First-principles data

hybrid DFT (HSE06) gives an O vacancy holding one H (charge 0; as H on metal; the missing O was bonded to 1 In, 1 Ga and 1 Zn; nearest metals In at 1.9 Å, Zn at 2.0 Å, Ga at 2.3 Å, In at 2.8 Å and In at 3.5 Å) in amorphous form of InGaZnO4 (remark: not checked against measurements; a learned potential made the glass; it may ionize in a larger cell) an energy of charge state q minus the mean energy of states q−1 and q+1 (q is never stable when positive) of 0.61 eV.

hybrid DFT (HSE06) predicts that an O vacancy holding one H (charge 0; as H on metal; the missing O was bonded to 2 Ga and 2 Zn; nearest metals Zn at 1.8 Å, Zn at 2.2 Å, Ga at 2.7 Å, Ga at 3.1 Å and Ga at 3.4 Å) in a-InGaZnO (In:Ga:Zn = 1:3:6) (remark: not checked against measurements; a learned potential made the glass) has an energy of charge state q minus the mean energy of states q−1 and q+1 (q is never stable when positive) of 0.58 eV.

hybrid DFT (HSE06) gives an O vacancy (charge +1; the missing O was bonded to 3 Ga; nearest metals Ga at 1.7 Å, Ga at 1.9 Å, Ga at 2.4 Å, Ga at 3.3 Å and Ga at 3.6 Å) in amorphous form of Ga2O3 (remark: not checked against measurements; a learned potential made the glass) an energy of charge state q minus the mean energy of states q−1 and q+1 (q is never stable when positive) of 0.71 eV.

hybrid DFT (HSE06) predicts that an O vacancy holding one H (charge 0; as H on metal; the missing O was bonded to 2 Ga and 1 Zn; nearest metals Ga at 1.6 Å, Ga at 2.0 Å, Zn at 2.2 Å, Ga at 3.3 Å and Ga at 3.5 Å) in amorphous Ga-Zn oxide (Ga:Zn = 1:1) (remark: not checked against measurements; a learned potential made the glass; it may ionize in a larger cell) has an energy of charge state q minus the mean energy of states q−1 and q+1 (q is never stable when positive) of 0.92 eV.

hybrid DFT (HSE06) gives an O vacancy holding one H (charge 0; as H on metal; the missing O was bonded to 1 In and 3 Zn; nearest metals In at 1.9 Å, Zn at 1.9 Å, In at 2.4 Å, In at 2.6 Å and Zn at 3.2 Å) in amorphous ternary oxide containing indium and zinc in a mole ratio of 1 to 2 (remark: not checked against measurements; a learned potential made the glass; it may ionize in a larger cell) an energy of charge state q minus the mean energy of states q−1 and q+1 (q is never stable when positive) of 1.15 eV.

hybrid DFT (HSE06) gives an O vacancy holding one H (charge 0; as H on metal; the missing O was bonded to 2 Ga and 1 Zn; nearest metals Ga at 1.7 Å, Ga at 1.8 Å, Zn at 2.0 Å, Ga at 3.5 Å and Zn at 3.6 Å) in a-InGaZnO (In:Ga:Zn = 1:3:2) (remark: not checked against measurements; a learned potential made the glass) an energy of charge state q minus the mean energy of states q−1 and q+1 (q is never stable when positive) of 0.97 eV.

hybrid DFT (HSE06) gives an O vacancy holding one H (charge 0; as H on metal; the missing O was bonded to 3 Ga; nearest metals Ga at 1.8 Å, Ga at 2.0 Å, Ga at 2.7 Å, Ga at 3.1 Å and Ga at 3.4 Å) in amorphous ternary oxide containing indium and gallium in a mole ratio of 1 to 5 (remark: not checked against measurements; a learned potential made the glass) an energy of charge state q minus the mean energy of states q−1 and q+1 (q is never stable when positive) of 0.75 eV.

hybrid DFT (HSE06) gives an O vacancy (charge +1; the missing O was bonded to 1 In and 3 Zn; nearest metals Zn at 1.7 Å, Zn at 1.7 Å, Zn at 1.9 Å, In at 2.4 Å and Ga at 3.6 Å) in amorphous In-Ga-Zn oxide (In:Ga:Zn = 1:1:4) (remark: not checked against measurements; a learned potential made the glass) an energy of charge state q minus the mean energy of states q−1 and q+1 (q is never stable when positive) of 0.42 eV.